First-principles data

| crystal | space group | case | method | remark | ΔE<sub>f</sub> [eV] |
|---|---|---|---|---|---|
| Ti<sub>2</sub>CuAl<sub>3</sub> | P3m1, no. 156 | neutral aluminum vacancy defect (site 2 of 3), supercell size: 24 atoms, reference: pure elements | OFR2 | doubtful: it includes the strain energy of another functional's geometry | 1.24 |
| VGe<sub>2</sub> | I4/mmm, no. 139 | neutral oxygen at an interstitial site, 27-atom simulation cell, V-rich chemical potentials | DFT-PBEsol | - | 1.83 |
| MgCdSTe | Pmm2, no. 25 | neutral sulfur vacancy defect, supercell size: 32 atoms, reference: pure elements | DFT-PBEsol | - | 3.26 |
| La2Rh4AuAs3 | P-4m2 | neutral Rh interstitial, 30-atom cell, from the pure elements | PET-MAD-S 1.6 (machine-learned potential) | - | 1.46 |